{"compound": "a 5-layer stack of MoS2 in AbA CaC BcB CaC AcA stacking", "system": "sites lettered from the bottom, anions in capitals", "method": "rev-vdW-DF2", "remark": "not checked against measurements", "ΔV (electrostatic potential averaged over atomic sites, layer 2 − layer 1, counted from the bottom) [mV]": 71.3, "ΔV (electrostatic potential averaged over atomic sites, layer 3 − layer 2, counted from the bottom) [mV]": 62.1, "ΔV (electrostatic potential averaged over atomic sites, layer 4 − layer 3, counted from the bottom) [mV]": -62.2, "ΔV (electrostatic potential averaged over atomic sites, layer 5 − layer 4, counted from the bottom) [mV]": -10.2}
{"compound": "5-layer stack of WS2 in AbA BaB AcA CaC AcA stacking", "system": "stacking sequence read from the bottom up, capital letters denote anions", "method": "rev-vdW-DF2", "remark": "not checked against measurements", "ΔV (electrostatic potential averaged over atomic sites, layer 2 − layer 1, counted from the bottom) [mV]": 8.4, "ΔV (electrostatic potential averaged over atomic sites, layer 3 − layer 2, counted from the bottom) [mV]": -60.7, "ΔV (electrostatic potential averaged over atomic sites, layer 4 − layer 3, counted from the bottom) [mV]": -0.8, "ΔV (electrostatic potential averaged over atomic sites, layer 5 − layer 4, counted from the bottom) [mV]": -8.1}
{"compound": "5-layer stack of H-MoTe2 in AbA BcB AbA BcB AbA stacking", "system": "stacking sequence read from the bottom up, capital letters denote anions", "method": "LDA", "remark": "not checked against measurements", "ΔV (electrostatic potential averaged over atomic sites, layer 2 − layer 1, counted from the bottom) [mV]": -48.8, "ΔV (electrostatic potential averaged over atomic sites, layer 3 − layer 2, counted from the bottom) [mV]": 58.5, "ΔV (electrostatic potential averaged over atomic sites, layer 4 − layer 3, counted from the bottom) [mV]": -58.5, "ΔV (electrostatic potential averaged over atomic sites, layer 5 − layer 4, counted from the bottom) [mV]": 48.8}
{"compound": "4-layer stack of InSe in AbbA BaaB AbbA BaaB stacking", "system": "stacking sequence read from the bottom up, capital letters denote anions", "method": "r²SCAN+rVV10", "remark": "not checked against measurements", "ΔV (electrostatic potential averaged over atomic sites, layer 2 − layer 1, counted from the bottom) [mV]": 13.2, "sheet density of electrons donated by layer 1 to layer 2 above [×10¹² cm⁻²]": -0.11, "ΔV (electrostatic potential averaged over atomic sites, layer 3 − layer 2, counted from the bottom) [mV]": 0.0, "sheet density of electrons donated by layer 2 to layer 3 above [×10¹² cm⁻²]": 0.00, "ΔV (electrostatic potential averaged over atomic sites, layer 4 − layer 3, counted from the bottom) [mV]": -13.3, "sheet density of electrons donated by layer 3 to layer 4 above [×10¹² cm⁻²]": 0.11}
{"compound": "5-layer stack of BN in Ab Ca Ac Ca Ab stacking", "system": "stacking sequence read from the bottom up, capital letters denote anions", "method": "optB86b-vdW", "remark": "not checked against measurements", "ΔV (electrostatic potential averaged over atomic sites, layer 2 − layer 1, counted from the bottom) [mV]": -114.4, "ΔV (electrostatic potential averaged over atomic sites, layer 3 − layer 2, counted from the bottom) [mV]": -1.0, "ΔV (electrostatic potential averaged over atomic sites, layer 4 − layer 3, counted from the bottom) [mV]": 1.0, "ΔV (electrostatic potential averaged over atomic sites, layer 5 − layer 4, counted from the bottom) [mV]": 114.4}
{"compound": "5-layer stack of WSe2 in AbA BcB CbC BcB CbC stacking", "system": "stacking sequence read from the bottom up, capital letters denote anions", "method": "rev-vdW-DF2 with spin-orbit coupling", "remark": "not checked against measurements", "ΔV (electrostatic potential averaged over atomic sites, layer 2 − layer 1, counted from the bottom) [mV]": -41.7, "ΔV (electrostatic potential averaged over atomic sites, layer 3 − layer 2, counted from the bottom) [mV]": -1.3, "ΔV (electrostatic potential averaged over atomic sites, layer 4 − layer 3, counted from the bottom) [mV]": -0.1, "ΔV (electrostatic potential averaged over atomic sites, layer 5 − layer 4, counted from the bottom) [mV]": -9.3}